gas-phase dissociation PdH(hfac)⁻ → Pd(hfac) + H⁻, hfac: hexafluoroacetylacetonato by ωB97M-V//ωB97X-D3(BJ) (remark: not checked against measurements) -> dissociation energy at 0 K 3.88 eV
gas-phase dissociation Co(NH2)(iPr-amd)⁻ → Co(iPr-amd) + NH2⁻, iPr-amd: N,N'-diisopropylacetamidinato by ωB97M-V//ωB97X-D3(BJ) (remark: not checked against measurements) -> dissociation energy at 0 K 3.43 eV
gas-phase dissociation YCl3(py)⁻ → YCl3⁻ + pyridine, py: pyridine by ωB97M-V//ωB97X-D3(BJ) (remark: not checked against measurements) -> dissociation energy at 0 K 1.62 eV
the gas-phase dissociation GaMe2(iPr-amd)⁻ → GaMe2 + iPr-amd⁻, iPr-amd: N,N'-diisopropylacetamidinato by ωB97M-V//ωB97X-D3(BJ) (remark: not checked against measurements; the ion is at best metastable; a dipole-bound anion wouldn't show in this basis) -> dissociation energy at 0 K 1.52 eV